DFT results

Task: estimate the r²SCAN result for ordered Hf0.5Zr0.5Si in Amm2, no. 38.
Answer: states at the Fermi level 0.23 per eV per atom

Task: estimate the r²SCAN result for MgNi6As4 in P-6m2, no. 187.
Answer: states at the Fermi level 0.51 per eV per atom

Task: estimate the r²SCAN result for Tl2Mn3S6 in C2/m, no. 12.
Answer: states at the Fermi level 0.38 per eV per atom

Task: estimate the r²SCAN+rVV10 result for Zr2NbTe4 in C2/m.
Answer: states at the Fermi level 0.38 per eV per atom

Task: estimate the r²SCAN result for HfPd6Cu5 in Cmmm, no. 65.
Answer: states at the Fermi level 0.32 per eV per atom

Q: What does r²SCAN give for MgVRhIr in F-43m, no. 216?
A: The states at the Fermi level is 0.89 per eV per atom.

Task: estimate the r²SCAN result for Mn2Pd7Au2 in Imm2, no. 44.
Answer: states at the Fermi level 0.33 per eV per atom

Q: What does r²SCAN give for LaNiCuGa2 in P4/nmm, no. 129?
A: The states at the Fermi level is 0.71 per eV per atom.

Q: What does r²SCAN give for Ce3ZnS6 in Cmc21?
A: The states at the Fermi level is 1.42 per eV per atom.

Task: estimate the r²SCAN result for La3MnCo8 in R3m, no. 160.
Answer: states at the Fermi level 0.77 per eV per atom

Q: What does r²SCAN give for YZrSi in P4/nmm, no. 129?
A: The states at the Fermi level is 0.71 per eV per atom.

Q: What does r²SCAN+rVV10 give for Ba2InGeTe5 in Cmc21, no. 36?
A: The states at the Fermi level is 0.36 per eV per atom.

Task: estimate the r²SCAN result for YIrPdGe2 in I-4m2, no. 119.
Answer: states at the Fermi level 0.49 per eV per atom

Task: estimate the r²SCAN result for Ca2Ru2B2C in C2/m, no. 12.
Answer: states at the Fermi level 0.56 per eV per atom

Task: estimate the r²SCAN result for CuFeAlSe4 in P4122, no. 91.
Answer: states at the Fermi level 0.16 per eV per atom

Task: estimate the r²SCAN+rVV10 result for Sr2ZnP in Amm2, no. 38.
Answer: states at the Fermi level 0.32 per eV per atom

Q: What does r²SCAN give for CoAl5 in I4/mcm?
A: The states at the Fermi level is 0.25 per eV per atom.

Task: estimate the r²SCAN result for Y6GaS5 in C2/m, no. 12.
Answer: states at the Fermi level 0.33 per eV per atom

Task: estimate the r²SCAN+rVV10 result for LaYAsSe in R3m, no. 160.
Answer: states at the Fermi level 0.36 per eV per atom

Q: What does r²SCAN give for Ba3Au4Ge2 in C2/m, no. 12?
A: The states at the Fermi level is 0.54 per eV per atom.

Task: estimate the r²SCAN result for Zr4PtAu3 in Cm.
Answer: states at the Fermi level 0.76 per eV per atom

Q: What does r²SCAN give for SrAu4Sn in C2/m, no. 12?
A: The states at the Fermi level is 0.39 per eV per atom.

Q: What does r²SCAN give for Ir in R-3m, no. 166?
A: The states at the Fermi level is 0.82 per eV per atom.

Q: What does r²SCAN give for MgAuP in P3m1, no. 156?
A: The states at the Fermi level is 0.18 per eV per atom.